free-standing Hf₀.₅Zr₀.₅O₂ slab (parent phase: polar orthorhombic Pca21, orientation: (100), cation layers: 6), polar axis c, Hf and Zr in alternating planes, 1×2 cell, bare, doped with 1 Ca for Hf and 1 O vacancy per 51 Å² cell, dopants in the second cation layer at the face with the lower vacuum level before doping by PBEsol on r2SCAN+rVV10 geometries (remark: not checked against measurements; includes a move of the O vacancy to the surface) -> E_sol per Ca (rocksalt CaO → monoclinic HfO₂) 0.398 eV per Ca, doping-induced change in the vacuum-level step (face with the higher undoped vacuum level minus face with the lower) 0.13 eV